Calculated properties

Ni8SnGe (C2/m) by DFT (PBEsol) → shear modulus (Hill average) 56.00 GPa, Young's modulus (Hill average) 151.8 GPa, Poisson's ratio (Hill average) 0.355, longitudinal speed of sound in a polycrystal 5.357 km/s, transverse speed of sound in a polycrystal 2.539 km/s, elastic Debye temperature 365.2 K
intermetallic MgRuGa (I4mm, no. 107) by SevenNet-0 (machine-learned potential) → shear modulus (Hill average) 35.41 GPa, Young's modulus (Hill average) 92.60 GPa, elastic constant C11 158.4 GPa, elastic constant C12 98.85 GPa, elastic constant C13 53.44 GPa, elastic constant C33 76.54 GPa
strontium cadmium bismuth antimonide (Sr$_2$CdBiSb) (Cmc2$_1$, no. 36) by DFT (PBEsol) → shear modulus (Hill average) 18.46 GPa, Young's modulus (Hill average) 46.37 GPa, Poisson's ratio (Hill average) 0.256, longitudinal speed of sound in a polycrystal 3.015 km/s, transverse speed of sound in a polycrystal 1.726 km/s
rubidium sodium zinc phosphide (RbNaZn$_2$P$_2$) (P$\bar{3}$m1, no. 164) by PET-OMat-S (machine-learned potential) → shear modulus (Hill average) 26.77 GPa, Young's modulus (Hill average) 65.43 GPa, elastic constant C11 120.5 GPa, elastic constant C12 34.86 GPa, elastic constant C13 9.94 GPa, elastic constant C33 47.77 GPa
orthorhombic FeSe$_2$, under 8 GPa pressure by r2SCAN meta-GGA → shear modulus (Hill average) 116.1 GPa, Young's modulus (Hill average) 281.6 GPa, Poisson's ratio (Hill average) 0.212, longitudinal speed of sound in a polycrystal 6.465 km/s, transverse speed of sound in a polycrystal 3.907 km/s
NbTi$_2$C$_2$N (Amm2, no. 38) by PET-OMat-S (machine-learned potential) → shear modulus (Hill average) 80.54 GPa, Young's modulus (Hill average) 216.7 GPa, Poisson's ratio (Hill average) 0.345, longitudinal speed of sound in a polycrystal 7.662 km/s, transverse speed of sound in a polycrystal 3.725 km/s, elastic Debye temperature 563.6 K
Rb$_2$Cu$_2$SSe (Amm2, no. 38) by MACE-MPA-0+D3(BJ) (machine-learned potential) → shear modulus (Hill average) 8.20 GPa, Young's modulus (Hill average) 21.54 GPa, Poisson's ratio (Hill average) 0.314, longitudinal speed of sound in a polycrystal 2.845 km/s, transverse speed of sound in a polycrystal 1.483 km/s, elastic Debye temperature 158.4 K
FrNa$_2$AsSe$_4$ (I$\bar{4}$2m, no. 121) by DFT (PBEsol) → shear modulus (Hill average) 6.51 GPa, Young's modulus (Hill average) 17.56 GPa, elastic constant C11 38.46 GPa, elastic constant C12 19.22 GPa, elastic constant C13 11.37 GPa
LaAlSeS (Pm, no. 6) by PET-MAD-S 1.6+D3(BJ) (machine-learned potential) → shear modulus (Hill average) 38.27 GPa, Young's modulus (Hill average) 94.40 GPa, highest zone-centre vibration of the computed cell 388.8 cm⁻¹, Poisson's ratio (Hill average) 0.233, longitudinal speed of sound in a polycrystal 4.694 km/s, transverse speed of sound in a polycrystal 2.768 km/s
Cs2Li2Cd2TeSe3 (C2) by PET-OMat-S (machine-learned potential) → shear modulus (Hill average) 10.45 GPa, Young's modulus (Hill average) 26.59 GPa, highest zone-centre vibration of the computed cell 304.3 cm⁻¹, energy of mixing from CsLiCdTe2 and CsLiCdSe2 in the I-4m2 structure 5.718 meV/atom, Poisson's ratio (Hill average) 0.273, longitudinal speed of sound in a polycrystal 2.686 km/s
CsLiSeO4 (F-43m) by AM05 → shear modulus (Hill average) 13.59 GPa, Young's modulus (Hill average) 35.77 GPa, elastic constant C11 42.78 GPa, elastic constant C12 27.28 GPa, elastic constant C44 19.79 GPa
lithium calcium cobalt hydride (LiCaCoH$_6$) (F$\bar{4}$3m, no. 216) by DFT (PBEsol) → shear modulus (Hill average) 30.95 GPa, Young's modulus (Hill average) 76.93 GPa, elastic constant C11 98.65 GPa, elastic constant C12 25.48 GPa, elastic constant C44 27.67 GPa
barium lead telluride (Ba$_4$PbTe$_5$) (I4/mmm, no. 139) by PET-OMat-S (machine-learned potential) → shear modulus (Hill average) 16.14 GPa, Young's modulus (Hill average) 40.79 GPa, elastic constant C11 49.34 GPa, elastic constant C12 28.12 GPa, elastic constant C13 9.01 GPa, elastic constant C33 67.82 GPa
Ag$_2$HgSiTe$_4$ (I$\bar{4}$2m, no. 121) by DFT (PBEsol) → shear modulus (Hill average) 14.56 GPa, Young's modulus (Hill average) 39.71 GPa, elastic constant C11 60.80 GPa, elastic constant C12 41.12 GPa, elastic constant C13 43.16 GPa, elastic constant C33 58.82 GPa
Si$_4$GeSn$_3$ (R3, no. 146) by MACE-MPA-0 (machine-learned potential) → shear modulus (Hill average) 14.93 GPa, Young's modulus (Hill average) 40.49 GPa, elastic constant C11 63.49 GPa, elastic constant C12 37.36 GPa, elastic constant C13 37.85 GPa, elastic constant C33 68.96 GPa
ZnHg$_3$SSe$_2$Te (Pmm2, no. 25) by PET-OMAD-S (machine-learned potential) → shear modulus (Hill average) 14.82 GPa, Young's modulus (Hill average) 40.49 GPa, highest zone-centre vibration of the computed cell 250.9 cm⁻¹, energy of mixing from Hg4SSe2Te and Zn4SSe2Te in the Pmm2 structure 5.384 meV/atom, Poisson's ratio (Hill average) 0.366, longitudinal speed of sound in a polycrystal 3.061 km/s
SrMg$_2$SbBi (P3m1, no. 156) by PET-OMAD-S (machine-learned potential) → shear modulus (Hill average) 22.62 GPa, Young's modulus (Hill average) 56.05 GPa, elastic constant C11 66.94 GPa, elastic constant C12 21.97 GPa, elastic constant C13 22.31 GPa, elastic constant C33 55.68 GPa
intermetallic ScZr$_4$Mg (Cmmm, no. 65) by PET-MAD-S 1.6 (machine-learned potential) (remark: doubtful: the cell is unstable against strain in DFT) → shear modulus (Hill average) 21.86 GPa, Young's modulus (Hill average) 58.39 GPa, Poisson's ratio (Hill average) 0.336, longitudinal speed of sound in a polycrystal 4.161 km/s, transverse speed of sound in a polycrystal 2.069 km/s, elastic Debye temperature 241.2 K
intermetallic TaPtCu$_4$ (F$\bar{4}$3m, no. 216) by EAM (force field) → shear modulus (Hill average) 66.37 GPa, Young's modulus (Hill average) 177.7 GPa, elastic constant C11 256.0 GPa, elastic constant C12 146.8 GPa, elastic constant C44 75.63 GPa, Poisson's ratio (Hill average) 0.338
strontium yttrium oxide (Sr$_3$YO) (Pm$\bar{3}$m, no. 221) by SevenNet-l3i5 (machine-learned potential) → shear modulus (Hill average) 13.19 GPa, Young's modulus (Hill average) 34.50 GPa, elastic constant C11 42.56 GPa, elastic constant C12 23.64 GPa, elastic constant C44 16.47 GPa, Poisson's ratio (Hill average) 0.308
Hf2NbSi (P4/mmm) by PET-OMAD-S (machine-learned potential) → shear modulus (Hill average) 45.12 GPa, Young's modulus (Hill average) 121.2 GPa, elastic constant C11 165.6 GPa, elastic constant C12 133.1 GPa, elastic constant C13 88.90 GPa, elastic constant C33 208.6 GPa
copper indium rhodium oxide (Cu$_3$InRh$_2$O$_6$) (C2/m, no. 12) by DFT (PBEsol) → shear modulus (Hill average) 40.14 GPa, Young's modulus (Hill average) 111.4 GPa, highest zone-centre vibration of the computed cell 690.5 cm⁻¹, energy of mixing from CuRhO2 and CuInO2 in the R-3m structure 0.070 meV/atom, Poisson's ratio (Hill average) 0.388, longitudinal speed of sound in a polycrystal 5.639 km/s
chalcopyrite ZnSiN$_2$ by SevenNet-l3i5 (machine-learned potential) → shear modulus (Hill average) 107.9 GPa, Young's modulus (Hill average) 276.5 GPa, elastic constant C11 309.1 GPa, elastic constant C12 155.6 GPa, elastic constant C13 171.3 GPa, elastic constant C33 278.9 GPa
barium zirconium lead oxide (Ba$_3$Zr$_2$PbO$_9$) (P$\bar{3}$m1, no. 164) by MACE-MPA-0 (machine-learned potential) → shear modulus (Hill average) 71.85 GPa, Young's modulus (Hill average) 182.5 GPa, elastic constant C11 225.9 GPa, elastic constant C12 83.29 GPa, elastic constant C13 87.96 GPa, elastic constant C33 221.3 GPa